Computed values

gaseous GaH2(NEt2)⁻ (doublet, anion of: (diethylamido)dihydridogallium) was studied in ωB97X-D3(BJ) (remark: the ion is at best metastable), where its Ga(center)–H(ligand) distance equals 1.620 Å, its internuclear separation R(Ga–N) equals 1.944 Å, its angle subtended at Ga by two H atoms equals 114 deg, its smallest ∠(H–Ga–N) equals 105 deg and its maximum H-Ga-N angle equals 111 deg.
gaseous GaH2(AsH3)⁻ (singlet, anion of: (arsine)dihydridogallium) was studied in ωB97X-D3(BJ), where its Ga(center)–H(ligand) distance equals 1.686 Å, its internuclear separation R(Ga–As) equals 2.662 Å, its smallest ∠(As–Ga–H) equals 86 deg, its maximum As-Ga-H angle equals 88 deg and its angle subtended at Ga by two H atoms equals 97 deg.
Within PBE0-D3(BJ), gaseous GaH3(NH3) is found to have a r(Ga-H) between the central atom and the ligand of 1.566 Å, a r(Ga-N) between the central atom and the ligand of 2.151 Å, an intrinsic atomic orbital charge on the central Ga of 0.30 e and a q(Ga) of the central atom from Bader analysis of 1.20 e.
Within ωB97X-D3(BJ), gaseous GaHCl⁺ (singlet, cation of: chlorohydridogallium) is found to have an internuclear separation R(Ga–H) of 1.513 Å, an internuclear separation R(Ga–Cl) of 2.020 Å and a θ_Cl-Ga-H of 180 deg.
gaseous GaH2(SMe) (name: dihydrido(methanethiolato)gallium) was studied in ωB97X-D3(BJ), where its Ga(center)–H(ligand) distance equals 1.557 Å, its internuclear separation R(Ga–S) equals 2.176 Å, its angle subtended at Ga by two H atoms equals 126 deg and its θ_H-Ga-S equals 117 deg.
Within ωB97X-D3(BJ), gaseous GaH(NEtMe) (name: (ethylmethylamido)hydridogallium) is found to have a Ga(center)–H(ligand) distance of 1.599 Å, an internuclear separation R(Ga–N) of 1.837 Å and a θ_H-Ga-N of 114 deg.
Within ωB97X-D3(BJ), gaseous GaHF (name: fluorohydridogallium) is found to have an internuclear separation R(Ga–H) of 1.602 Å, an internuclear separation R(Ga–F) of 1.771 Å and a θ_F-Ga-H of 114 deg.
Within ωB97X-D3(BJ), the bimolecular gas-phase exchange Ga(CH3)3 + AlH3 → GaH(CH3)2 + AlH2(CH3) is found to have a distance between the newly bonded Ga and H atoms in the first product of 1.58 Å, a Mayer bond index for the Ga-H bond formed in the first product of 0.94, a charge on Ga in the first product from Hirshfeld population analysis of 0.47 e, a r(Al–C) for the bond formed in the second product of 1.95 Å, a Mayer bond order (MBO) of the newly formed Al–C bond in the second product of 1.07 and a Hirshfeld (stockholder) charge on the second product's Al atom of 0.52 e.
gaseous GaH(OH) (name: hydrido(hydroxo)gallium) was studied in ωB97X-D3(BJ), where its Ga(center)–H(ligand) distance equals 1.594 Å, its internuclear separation R(Ga–O) equals 1.799 Å and its θ_H-Ga-O equals 114 deg.
gaseous GaHFCl⁻ (doublet, anion of: chlorofluorohydridogallium) was studied in ωB97X-D3(BJ), where its internuclear separation R(Ga–H) equals 1.619 Å, its internuclear separation R(Ga–F) equals 1.836 Å, its internuclear separation R(Ga–Cl) equals 2.295 Å, its θ_Cl-Ga-F equals 105 deg, its θ_Cl-Ga-H equals 108 deg and its θ_F-Ga-H equals 108 deg.
gaseous GaH2(NH2)⁺ (doublet, cation of: amidodihydridogallium) was studied in ωB97X-D3(BJ), where its Ga(center)–H(ligand) distance equals 1.532 Å, its internuclear separation R(Ga–N) equals 2.044 Å, its angle subtended at Ga by two H atoms equals 149 deg and its θ_H-Ga-N equals 106 deg.
Within ωB97X-D3(BJ), gaseous GaHBr (name: bromohydridogallium) is found to have an internuclear separation R(Ga–H) of 1.595 Å, an internuclear separation R(Ga–Br) of 2.304 Å and a θ_Br-Ga-H of 116 deg.
Within ωB97X-D3(BJ), gaseous GaH2(NEtMe) (name: (ethylmethylamido)dihydridogallium) is found to have a Ga(center)–H(ligand) distance of 1.562 Å, an internuclear separation R(Ga–N) of 1.817 Å, an angle subtended at Ga by two H atoms of 127 deg and a θ_H-Ga-N of 117 deg.
gaseous GaH2(OiPr)⁺ (doublet, cation of: dihydrido(isopropoxo)gallium) was studied in ωB97X-D3(BJ), where its Ga(center)–H(ligand) distance equals 1.534 Å, its internuclear separation R(Ga–O) equals 1.963 Å, its angle subtended at Ga by two H atoms equals 148 deg and its θ_H-Ga-O equals 106 deg.
gaseous GaH(NH2)2⁺ (doublet, cation of: diamidohydridogallium) was studied in ωB97X-D3(BJ), where its Ga(center)–H(ligand) distance equals 1.520 Å, its shortest Ga–N bond length (central atom to ligand) equals 1.773 Å, its maximum Ga–N distance (central atom to ligand) equals 2.030 Å, its smallest ∠(H–Ga–N) equals 112 deg, its maximum H-Ga-N angle equals 145 deg and its angle subtended at Ga by two N atoms equals 103 deg.
gaseous GaHMeCl (name: chlorohydrido(methyl)gallium) was studied in ωB97X-D3(BJ), where its Ga(center)–H(ligand) distance equals 1.555 Å, its internuclear separation R(Ga–C) equals 1.950 Å, its internuclear separation R(Ga–Cl) equals 2.158 Å, its θ_C-Ga-Cl equals 115 deg, its θ_C-Ga-H equals 131 deg and its θ_Cl-Ga-H equals 114 deg.